DFT results

Mo(CO)5 adsorbed on Mo/Si-terminated tetragonal MoSi2(110) was studied in r²SCAN+rVV10//rev-vdW-DF2 (remark: the same calculation in rev-vdW-DF2 missed its lab check; a pose with a barely broken bond is lower; some starts fell apart, so it may be short-lived), where its ΔE_form (ref. Mo(s), CH4(g), H2O(g), H2(g)) equals 8.29 eV. Within r²SCAN+rVV10, monoclinic (P21/c) Hf0.5Zr0.5O2 with Tm on 18.8% of the cation sites and compensating vacancies on 4.69% of the O sites (stress-free, one quasi-random Hf13Zr13Tm6O61 cell) is found to have a direction-averaged clamped-strain static permittivity of 17.4, a minimum principal value of the static relative permittivity tensor at fixed strain of 15.5, a middle principal static relative permittivity at fixed strain of 17.9 and a highest principal component of the static clamped-strain permittivity of 18.9. Within DFT-r2SCAN, an O atom (bonded to 1 Ga and 2 Zn; 2.80 Å from the defect) at an O vacancy (charge +2; the missing O was bonded to 2 In, 1 Ga and 1 Zn; nearest metals Ga at 2.1 Å, Zn at 2.4 Å, In at 2.4 Å, In at 2.6 Å and Ga at 3.2 Å) in In-Ga-Zn oxide (amorphous, 2:1:2 metal atomic ratio) (remark: such values missed their lab check; a learned potential made the glass) is found to have a ¹⁷O quadrupolar coupling constant C_Q of 5.13 MHz and a quadrupolar asymmetry parameter η_Q of 0.73. An O atom (bonded to 4 Zn; 3.27 Å from the defect) (the lower in shift of 2 such) at an O vacancy (charge +2; the missing O was bonded to 4 Zn; nearest metals Zn at 1.9 Å, Zn at 2.3 Å, Zn at 2.3 Å, Zn at 2.6 Å and Zn at 3.1 Å) in amorphous In-Zn oxide (In:Zn = 1:5) was studied in DFT-r2SCAN (remark: not checked against measurements; a learned potential made the glass; without the cell's charged background, about 0.2 eV higher per unit of positive charge; with the core hole its sign may differ), where its O 1s binding energy shift without final-state effects, relative to the O average in the defect-free film equals -0.28 eV and its initial-state oxygen 1s core-electron binding energy minus that of the same atom without the defect equals -0.09 eV. gaseous GeH(OH) (name: hydrido(hydroxo)germanium) was studied in B2GP-PLYP-D3(BJ)//ωB97X-D3(BJ) (remark: not checked against measurements), where its ionisation energy (vertical) equals 9.27 eV, its adiabatic ionization energy equals 8.97 eV, its vertical electron affinity equals 0.34 eV, its adiabatic electron affinity (EA_a) equals 0.51 eV and its anion VDE equals 0.58 eV. F on N's site in BN (F-43m) (charge +1, 1 unpaired electron, no free-carrier scattering, 1e20 defects/cm³) was studied in HSE06 (partly with r²SCAN force constants) + T-matrix and Boltzmann transport (remark: the same calculation in r2SCAN missed its lab check on dopants that give free carriers; the defect's scattering is probably a little low; leaves out scattering by the defect's spin or reorientation; from a small supercell, whose images affect the defect strongly; rough, as an atom is too loosely held to be harmonic; rough, as its distortion may be an artifact of one k-point), where its LTC at 300 K with a 20 nm boundary MFP equals 57.3 W/(m·K), its LTC at 300 K with a 100 nm boundary MFP equals 140 W/(m·K) and its LTC at 300 K with a 1000 nm boundary MFP equals 246 W/(m·K). The initial uptake of bis(acetylacetonato)dicarbonylruthenium with no inhibitor on Cu2O(100) at a bridging OH coverage of 5.6 nm⁻² (a proxy for the native oxide on Cu) versus amorphous SiO2 at a surface OH coverage of 4.1 nm⁻² (precursor at 10 Pa) was studied in transition-state theory on HSE06-D3(BJ)//r²SCAN+rVV10 (no better than guessing on published processes) (remark: r2SCAN+rVV10 missed its lab check on sticking probabilities; first steps on ideal surfaces, not a film's selectivity; one patch of a glass that a learned potential made; the slab has a lower form; this approach missed its lab check on selectivity; uptake on SiO2 is rough; uptake on oxidised Cu is rough), where its log10 of the uptake rate on oxidised Cu over that on SiO2 at 250 °C equals 2.5 and its log10 of the uptake rate on oxidised Cu over that on SiO2 at 350 °C equals 1.3. An O atom (bonded to 3 In and 1 Zn; 3.15 Å from the defect) at interstitial H (charge -1; as a hydroxyl; nearest metals Ga at 2.4 Å, In at 2.5 Å, In at 2.7 Å, In at 2.9 Å and In at 3.1 Å) in amorphous InGaZnO4 was studied in HSE06 on r²SCAN geometries (remark: such values missed their lab check; a learned potential made the glass; metals trap two of the electrons, and in HSE06 such forms are almost never as stable as charge +1; includes a lasting rearrangement of the glass), where its ¹⁷O quadrupolar coupling constant C_Q equals -1.79 MHz. Within rev-vdW-DF2, the elementary step N2H4* → NH2NH* + H* on NH-covered Mo(110) with 7.1 preadsorbed NH per nm² (1.12 nm² cell) (remark: not checked against measurements; the layer rearranges into a lower form than its reference; the layer has a lower arrangement that the search missed; the search may have missed a lower arrangement of the layer) is found to have a reaction energy with each species adsorbed separately of -1.16 eV. Atomic O_ads on the (0001) face of hexagonal ruthenium (P63/mmc) (unreconstructed, with the B step (close-packed, with a triangular microfacet), on the vicinal (01-19) surface with terraces 10.5 Å wide on average, between A and B steps in turn, one O per 8.1 Å of step, with O at the step, bonded to 1 Ru of the step's edge, 1 Ru of the terrace and 2 Ru of the step's foot) was studied in DFT-PBEsol (remark: not checked against measurements; on a coarse k-mesh; may be a saddle), where its energy relative to the most stable step site equals 1.08 eV. an isolated pair of neutral Au and Pb atoms (lowest electronic state found, relative to the separate atoms) was studied in scalar-relativistic LDA (remark: not checked against measurements; lacks spin-orbit coupling, which matters here), where its V(r = 1.2 Å) equals 164.4 eV, its V(r = 1.3 Å) equals 106.8 eV, its V(r = 1.4 Å) equals 68.62 eV, its V(r = 1.5 Å) equals 43.45 eV, its V(r = 1.6 Å) equals 26.60 eV and its V(r = 1.8 Å) equals 8.362 eV. CF2 on θ-TaN(0001) with a full NH layer in place of the next N layer (coverage 1.12 per nm², intact) was studied in vdW-DF2 (remark: not checked against measurements; an idealized termination; at best metastable, as a reacted form is lower in r2SCAN+rVV10; a bond of the surface opens), where its adsorption energy E_ads (negative = exothermic) equals -1.24 eV.